InI, sheet, -0.5% uniaxial strain in its plane, at right angles to a shortest lattice vector / GGA-PBE / min. optical phonon freq. at Γ (imag. as negative) 25.78 cm^-1
tetragonal La2RuAlO6 (P4/mmm) / RPBE (remark: doubtful) / largest atomic spin magnetic moment 0.473 μ_B
orthorhombic FeSb (Cmcm) / DFT-LDA / N(E) within ~0.4 eV of EF 0.846 states/eV per atom / largest atomic spin magnetic moment 1.739 μ_B
trigonal TiAsCl (P3m1) / PBE+D3(BJ) / ΔEf -0.92 eV/atom